Computed values

Task: estimate the r2SCAN result for Mg₇Sc₅Ti₆S₂₄ (space group P3̄m1) (metal: Mg, role: anode).
Answer: average discharge voltage to a 0.05 V cutoff vs. Mg metal 0.53 V, gravimetric Mg capacity (0.05 V lower cut-off) 332 mAh/g and volume change on Mg uptake down to 0.05 V 1 %